DFT results

## Ba2SrTe3 (Immm)
r2SCAN+rVV10 results
elastic constant (C11): 58.7 GPa
elastic constant (C12): 9.4 GPa
elastic constant (C13): 32.7 GPa
elastic constant (C22): 81.5 GPa
elastic constant (C23): 9.5 GPa
elastic constant (C33): 59.1 GPa